With r2SCAN, we obtain for TaNb2CN2 (P-6m2) a lowest zone-centre optic mode frequency (negative when imaginary) of 130.2 cm^-1.

With PBEsol, we obtain for beta-LiAl (Fd-3m) (at 20 GPa) an average Fermi velocity of 5.041 10⁵ m/s, an unscreened plasma energy averaged over polarisation directions of 2.930 eV and a bulk resistivity × MFP, directional mean of 30.54 10⁻¹⁶ Ω m².